Q: What does ωB97X-D3(BJ) give for gaseous ZnMe2(OMe2)⁺ (doublet, cation of: (dimethyl ether)dimethylzinc)?
A: The maximum Hirshfeld spin population on a single CH3 ligand is 0.62 and the Hirshfeld spin population on the dimethyl ether ligand is 0.01.

Task: estimate the ωB97X-D3(BJ) result for gaseous ZnMe2(NMe3)⁺ (doublet, cation of: dimethyl(trimethylamine)zinc).
Answer: maximum Hirshfeld spin population on a single CH3 ligand 0.69 and Hirshfeld spin population on the trimethylamine ligand 0.01

Q: What does ωB97X-D3(BJ) give for gaseous SiMe2(OEt) (name: ethoxodimethylsilicon)?
A: The maximum Hirshfeld spin population on a single CH3 ligand is 0.10 and the Hirshfeld spin population ρs(OEt) is 0.10.

Task: estimate the ωB97X-D3(BJ) result for gaseous SnMe3(NHMe)⁻ (doublet, anion of: trimethyl(methylamido)tin) (remark: the ion is at best metastable).
Answer: maximum Hirshfeld spin population on a single CH3 ligand 0.22 and Hirshfeld spin population on the methylamido ligand 0.26

Q: What does ωB97X-D3(BJ) give for gaseous GeMe3(OSiH3)⁺ (doublet, cation of: trimethyl(siloxy)germane)?
A: The maximum Hirshfeld spin population on a single CH3 ligand is 0.67 and the Hirshfeld spin population on the siloxo ligand is 0.10.

Task: estimate the ωB97X-D3(BJ) result for gaseous AlMe2(OiPr)⁺ (doublet, cation of: isopropoxodimethylaluminium (DMAI)).
Answer: maximum Hirshfeld spin population on a single CH3 ligand 0.68 and Hirshfeld spin population of the OiPr group 0.06

Q: What does ωB97X-D3(BJ) give for gaseous GaMe2(O2CH)⁺ (doublet, cation of: (formato)dimethylgallium)?
A: The maximum Hirshfeld spin population on a single CH3 ligand is 0.70 and the Hirshfeld spin population on the formato ligand is 0.02.

Q: What does ωB97X-D3(BJ) give for gaseous AlMe3(AsH3)⁺ (doublet, cation of: (arsine)trimethylaluminium)?
A: The maximum Hirshfeld spin population on a single CH3 ligand is 0.76 and the Hirshfeld spin population on the arsine ligand is 0.01.

Q: What does ωB97X-D3(BJ) give for gaseous SnMe3Br⁺ (doublet, cation of: bromotrimethyltin)?
A: The maximum Hirshfeld spin population on a single CH3 ligand is 0.70 and the spin population (Hirshfeld) of the bromine atom is 0.07.

Task: estimate the ωB97X-D3(BJ) result for gaseous AlMe2(hfac)⁺ (doublet, cation of: (hexafluoroacetylacetonato)dimethylaluminium).
Answer: maximum Hirshfeld spin population on a single CH3 ligand 0.70 and Hirshfeld spin population on the hexafluoroacetylacetonato ligand 0.04